Computed values

Calculations on the Pt3Sn(111)–B-terminated VB2(0001) (aluminium diboride structure) interface with r²SCAN+rVV10 (remark: the work of adhesion missed its lab check) yield an equilibrium wetting angle θeq of 0 deg.

Calculations on WCoRuIr (#47) with r2SCAN meta-GGA yield a Ru quadrupolar asymmetry parameter ηQ of 0.10, a principal EFG component Vzz at the Ir site of -7.52 ×10²¹ V/m² and an Ir quadrupolar asymmetry parameter ηQ of 0.90.

With r2SCAN meta-GGA, we obtain for Cu2InAlSe3S (#1) a per-axis rms displacement of Cu atoms from equilibrium at 298 K of 0.133 Å, a per-axis rms displacement of In atoms from equilibrium at 298 K of 0.106 Å, a per-axis rms displacement of Al atoms from equilibrium at 298 K of 0.098 Å, a per-axis rms displacement of Se atoms from equilibrium at 298 K of 0.099 Å and a per-axis rms displacement of S atoms from equilibrium at 298 K of 0.099 Å.

Calculations on CrRuO4 (#65) with r²SCAN+U yield a universal anisotropic index of 5.6.

Calculations on Ba3Sr2Au (#71) with r2SCAN meta-GGA yield a calculated bandgap energy of 0.00 eV.

Calculations on ThOs2B2 (#70) with r2SCAN meta-GGA yield a principal EFG component Vzz at the Th site of 14.6 ×10²¹ V/m², a Th quadrupolar asymmetry parameter ηQ of 0.33, a Th quadrupolar coupling magnitude of 1098 MHz, a principal EFG component Vzz at the Os site of 32.9 ×10²¹ V/m² and an Os quadrupolar asymmetry parameter ηQ of 0.26.

Calculations on Ca2MgGaN (#123) with r2SCAN meta-GGA yield a principal EFG component Vzz at the Ga site of 4.69 ×10²¹ V/m², a Ga quadrupolar asymmetry parameter ηQ of 0.00, a Ga quadrupolar coupling magnitude of 19.4 MHz and a highest NQR transition frequency for Ga of 9.69 MHz.

Calculations on Sc4MnZn (P-1) with r2SCAN meta-GGA yield a 3d-projected local density of states at the Fermi level per eV per scandium atom of 0.95, a 3d-projected local density of states at the Fermi level per eV per manganese atom of 0.50 and a 3d-projected local density of states at the Fermi level per eV per zinc atom of 0.016.

With r2SCAN meta-GGA, we obtain for tau-Zr2Co21B6 a ħω of the lowest plasmon of 20.72 eV.

Calculations on trigonal GeO2(10-11)/AlSb(110) with r²SCAN+rVV10 yield a work of separation W_sep of 1.09 J/m^2 and an interfacial dipole energy of 0.82 eV.

Calculations on MoRhPdPt (#99) with r2SCAN meta-GGA yield a principal EFG component Vzz at the Mo site of 0.96 ×10²¹ V/m², a Mo quadrupolar coupling magnitude of 0.513 MHz and a highest NQR transition frequency for Mo of 0.154 MHz.

Calculations on MnCuAu (#107) with r2SCAN meta-GGA yield a principal EFG component Vzz at the Mn site of -0.27 ×10²¹ V/m².